Computed values

r2SCAN+rVV10+SOC gives an As_Si center in orthorhombic Pt3Si (1 out of 8) (remark: doubtful: it includes the strain energy of another functional's geometry) a substitution energy of 1.94 eV. DFT-HSE06 gives the (10-10) surface of EuHgPb (P63mc) (12.9 Å film) a work function of 4.16 eV. Stillinger-Weber (force field) gives HgZn4S3Te2 (R3m) a lowest optical phonon at the zone centre (negative if imaginary) of 37.58 cm⁻¹. PET-OMAD-S+D3(BJ) (machine-learned potential) predicts that Zn2GaPN4 (Pmn21) has a shear modulus (Hill average) of 98.89 GPa, a Young's modulus (Hill average) of 253.7 GPa, a highest zone-centre vibration of the computed cell of 919.5 cm⁻¹, a Poisson's ratio (Hill average) of 0.283, a longitudinal speed of sound in a polycrystal of 7.545 km/s and a transverse speed of sound in a polycrystal of 4.151 km/s.